First-principles data

- Pd2CuAuZn (space group Cmcm): DFT-r2SCAN theoretical energy gap 0.00 eV
- Fe5GaIn2 (space group P4/mmm), at 5 GPa: DFT-r2SCAN theoretical energy gap 0.00 eV
- Na2PdS2 (space group Cmc21): DFT-HSE06 theoretical energy gap 2.04 eV
- Y5O (space group R-3m): DFT-r2SCAN theoretical energy gap 0.00 eV
- C4H5BrClN3 (space group P-1), at 0.5 GPa: HISS theoretical energy gap 3.75 eV
- Sc4In3N7 (space group I4/mmm), I4/mmm order with 19% unlike pairs: DFT-HSE06 theoretical energy gap 1.18 eV
- FeMnPtPd2Ni3 (space group Pm), at 1.5 GPa: DFT-HSE06 (remark: doubtful: the cell isn't fully relaxed) theoretical energy gap 0.00 eV
- MnRhCoSi (space group F-43m), -3% biaxial strain in the (001) plane: DFT-HSE06 theoretical energy gap 0.00 eV
- Zn2MoO4 (space group C2/c), -1.2% uniaxial strain along [010]: DFT-PBEsol theoretical energy gap 0.60 eV
- ZnPb2Sn2Te5 (space group R3m): vdW-DF-C09 theoretical energy gap 0.00 eV
- Sr4BiBr5 (space group C2/m): DFT-HSE06 theoretical energy gap 1.92 eV
- V2MoSe6 (space group P1), P1 order: HSEsol theoretical energy gap 0.00 eV